DFT results

Q: What does r2SCAN+rVV10 give for Hg3Cd8MoTe12 (space group P1, No. 1)?
A: The volume is 34.5 Å³ per atom.

Task: estimate the r²SCAN result for a (111) slab of Zr3CdN (space group Pm-3m, No. 221).
Answer: work function 4.27 eV

Task: estimate the r2SCAN+rVV10 result for LiSn3Te4 (space group Cmmm).
Answer: volume 29.6 Å³ per atom

Q: What does r²SCAN give for Nd2Ga2Sb (space group R-3m)?
A: The density is 6.90 g/cm³, the energy above competing phases is 45 meV/atom and the states at Fermi level is 0.40 per eV per atom.